{"compound": "c-In2O3", "system": "defect pair of a vacancy on the oxygen sublattice and carbon at the oxygen position, charge +1, spin 1/2, about C1 symmetry, nucleus: In with 5 O at 2.18 to 2.26 Å and 1 C at 2.21 Å, 2.21 Å from the atom with the most spin", "method": "r2SCAN on HSE06 geometries", "remark": "this charge is never the stable one", "NQCC of ¹¹⁵In [MHz]": -196, "site spin magnetisation (Voronoi-cell integration) [electrons]": 0.005}
{"compound": "monoclinic InGaZnO4", "space_group": "P2/m", "system": "vacancy on the zinc sublattice, Ga and Zn ordered in rows, charge +1, spin 1/2, about C1 symmetry, nucleus: In with 6 O at 2.15 to 2.23 Å, 4.69 Å from the atom with the most spin", "method": "DD-PBE0 on HSE06 geometries", "remark": "the state is in doubt", "NQCC of ¹¹⁵In [MHz]": 193, "site spin magnetisation (Voronoi-cell integration) [electrons]": 0.000}